TiI3 + HI abstraction channel of the gas-phase H + TiI4 reaction | ωB97X-D3(BJ) | activation entropy ΔS‡ at 298 K and 1 bar for the doublet pathway from isolated reactants -79.6 J/(mol K) | zero-point energy of the doublet transition state relative to the separated reactants 2.4 kJ/mol
polar o-ZrO2 with 6.25% of the cations replaced by Ge, (001) film, εxx = εyy = -2%, single SQS cell (Zr30Ge2O64) | DFT-LDA (remark: not checked against measurements) | lattice constant a 5.123 Å | b-axis lattice parameter 4.898 Å | cell parameter c 5.090 Å
rutile-phase TiO2 doped substitutionally with 1 B in place of Ti and interstitially with 1 H per 8 formula units, most stable configuration found, fully relaxed cell, P1 symmetry, parent rutile axes a ≤ b, monodomain response at 0 K and fixed strain | DFT-LDA (remark: the same calculation in r2SCAN+rVV10 missed its lab check; the cell is polar, so this may be a frozen ferroelectric's response; undoped rutile TiO2 comes out much too soft) | static relative permittivity εr (lowest principal value) 58.0 | second-largest eigenvalue of the total (electronic + ionic) dielectric tensor 63.7 | largest principal static dielectric constant 102
Al(CH3)3F_ads + MoOF3_ads → Al(CH3)2F_ads + MoO(CH3)F3_ads over Mo(110) | harmonic transition-state theory on r²SCAN+rVV10//rev-vdW-DF2 (remark: the same calculation in rev-vdW-DF2 missed its lab check on barriers; a lower minimum lies just before the saddle; only an estimate, as no saddle converged; further bonds break past the saddle) | log10(kf/s⁻¹) at 200 °C, per site at unit coverages 10.2 | log10(kf/s⁻¹) at 300 °C, per site at unit coverages 10.6 | log10(kf/s⁻¹) at 400 °C, per site at unit coverages 10.9
amorphous InGaZnO4 of low density (5.53 g/cm³), Zn atom (bonded to 4 O; 3.65 Å from the defect) at interstitial H (charge -1; as a hydroxyl; nearest metals Zn at 2.4 Å, Zn at 2.6 Å, In at 2.8 Å, Zn at 3.2 Å and In at 3.3 Å) | r2SCAN meta-GGA (remark: not checked against measurements; a learned potential made the glass; metals trap two of the electrons, and in HSE06 such forms are almost never as stable as charge +1; without the cell's charged background, about 0.2 eV higher per unit of positive charge; with the core hole its sign may differ) | Zn 1s BE shift (initial state only) vs. mean Zn BE of the defect-free film 0.17 eV | ΔEB(Zn 1s, initial state) with respect to the same site in the defect-free cell -0.01 eV
bare MgO(100), N atom (bonded to 2 C and Zr, and to Mg of the surface; one of 3 alike) of intact adsorbed Zr(NEtMe)4, coverage 0.71 per nm² | r²SCAN ΔSCF on r²SCAN+rVV10 geometries (remark: its lab check passed, but had no case like this) | N 1s binding energy (referenced to the vacuum level of the adsorbate-free surface, calibrated to one measured line) 402.30 eV
gas-phase ion-pair formation e⁻ + ZnMe(NEtMe) → ZnMe⁻ + NEtMe⁺ (rearranged) + e⁻ | ωB97M-V//ωB97X-D3(BJ) (remark: not checked against measurements) | 0 K thermochemical threshold energy 7.38 eV
gaseous NbF4(OiPr) | PBE0-D3(BJ) | molecular dipole 5.21 D | orbital energy of the HOMO -9.83 eV | computed HOMO–LUMO gap 7.51 eV | zero point energy 281.5 kJ/mol | S⦵(298 K) 467 J/(mol K) | harmonic frequency of the strongest IR band 689 1/cm